First-principles data

wurtzite GaN (P63mc), Be on Ga's site next to Mn on Ga's site, in its lowest form at each charge / hybrid DFT (HSE06) (remark: not checked against measurements) / lowest principal value of the force dipole tensor at defect charge q = +1, Fermi level at the top of the valence band (positive when it dilates the crystal): -10.7 eV / elastic dipole P_mid (intermediate eigenvalue, positive for outward expansion of the crystal), charge +1, E_F = VBM: -9.8 eV / largest principal value of the elastic dipole tensor in charge state +1 with the Fermi level at the VBM (positive for lattice expansion): -6.0 eV
4H-SiC (P63mc), Ga incorporated on the Si sublattice neighboring an O interstitial defect, lowest-energy configuration for each charge state / DD-r²SCAN (remark: not checked against measurements) / minimum principal component of the elastic dipole tensor for q = 0 (positive = expansive): 14.0 eV / intermediate eigenvalue of the elastic dipole tensor in charge state 0 (positive for lattice expansion): 15.6 eV / maximum eigenvalue of the elastic dipole tensor P_ij for q = 0 (positive = expansive): 33.4 eV
AlN, Ga incorporated on the Al sublattice neighboring S incorporated on the N sublattice, lowest-energy configuration for each charge state / DD-r²SCAN (remark: not checked against measurements) / minimum principal component of the elastic dipole tensor for q = 0 (positive = expansive): 20.6 eV / intermediate eigenvalue of the elastic dipole tensor in charge state 0 (positive for lattice expansion): 21.3 eV / maximum eigenvalue of the elastic dipole tensor P_ij for q = 0 (positive = expansive): 24.6 eV